DFT results

the gas-phase reaction TiF4 → TiF3 + F
functional: a collision-limit estimate on PBE0-D3(BJ)
remark: not checked against measurements
log10 of an upper bound on the high-pressure rate constant in s⁻¹ (200 °C): -42.0
log10 of an upper bound on the high-pressure rate constant in s⁻¹ (300 °C): -31.6
log10 of an upper bound on the high-pressure rate constant in s⁻¹ (400 °C): -24.3

gas-phase reaction Y(acnac)3 → Y(acnac)2 + acnac, acnac: 4-methylamino-3-penten-2-onato
functional: a collision-limit estimate on PBE0-D3(BJ)
remark: not checked against measurements; the functionals disagree widely
log10 of an upper bound on the high-pressure rate constant in s⁻¹ (200 °C): -29.0
log10 of an upper bound on the high-pressure rate constant in s⁻¹ (300 °C): -20.2
log10 of an upper bound on the high-pressure rate constant in s⁻¹ (400 °C): -14.0

gas-phase reaction Ti(C5Me5)(OMe)3 → Ti(OMe)3 + C5Me5
functional: a collision-limit estimate on r²SCAN-D4//PBE0-D3(BJ)
remark: not checked against measurements
log10 of an upper bound on the high-pressure rate constant in s⁻¹ (200 °C): -8.4
log10 of an upper bound on the high-pressure rate constant in s⁻¹ (300 °C): -2.9
log10 of an upper bound on the high-pressure rate constant in s⁻¹ (400 °C): 0.9

gas-phase reaction Ru(PhEt)(chd) → Ru(PhEt) + chd, PhEt: ethylbenzene, chd: 1,3-cyclohexadiene
functional: a collision-limit estimate on CCSD(T)//PBE0-D3(BJ)
remark: not checked against measurements
log10 of an upper bound on the high-pressure rate constant in s⁻¹ (200 °C): -21.1
log10 of an upper bound on the high-pressure rate constant in s⁻¹ (300 °C): -13.8
log10 of an upper bound on the high-pressure rate constant in s⁻¹ (400 °C): -8.7

gas-phase reaction Zn(NEt2)2 → Zn(NEt2) + NEt2
functional: a collision-limit estimate on r²SCAN-D4//PBE0-D3(BJ)
remark: not checked against measurements
log10 of an upper bound on the high-pressure rate constant in s⁻¹ (200 °C): -10.6
log10 of an upper bound on the high-pressure rate constant in s⁻¹ (300 °C): -5.1
log10 of an upper bound on the high-pressure rate constant in s⁻¹ (400 °C): -1.3

gas-phase reaction Zr(OH)2 → Zr(OH) + OH
functional: a collision-limit estimate on ωB97M-V//PBE0-D3(BJ)
remark: not checked against measurements; spin-contaminated; a ground state's spin is unsure
log10 of an upper bound on the high-pressure rate constant in s⁻¹ (200 °C): -41.1
log10 of an upper bound on the high-pressure rate constant in s⁻¹ (300 °C): -30.9
log10 of an upper bound on the high-pressure rate constant in s⁻¹ (400 °C): -23.7

the gas-phase reaction [Ga(OMe)]2 → 2 Ga(OMe)
functional: a collision-limit estimate on r²SCAN-D4//PBE0-D3(BJ)
remark: not checked against measurements
log10 of an upper bound on the high-pressure rate constant in s⁻¹ (200 °C): 4.5
log10 of an upper bound on the high-pressure rate constant in s⁻¹ (300 °C): 6.9
log10 of an upper bound on the high-pressure rate constant in s⁻¹ (400 °C): 8.5

gas-phase reaction GaMe2(OtBu) → GaMe(OtBu) + Me
functional: a collision-limit estimate on PBE0-D3(BJ)
remark: not checked against measurements
log10 of an upper bound on the high-pressure rate constant in s⁻¹ (200 °C): -14.6
log10 of an upper bound on the high-pressure rate constant in s⁻¹ (300 °C): -8.8
log10 of an upper bound on the high-pressure rate constant in s⁻¹ (400 °C): -4.8